We ran HSE06 on neutral fluorine at an interstitial site (Fᵢ) in Ga₃AlSb₄ (P4̄m2) (cell size N_atoms = 32) (remark: doubtful: a hybrid seldom loses a moment, so this one has probably kept a false state from its start) and found that its calculated widest gap near the Fermi level is 0.341 eV, its calculated gap between filled and empty levels is 0.000 eV, its net spin moment of the cell is 0.000 μB and its largest spin moment on one atom is 0.000 μB.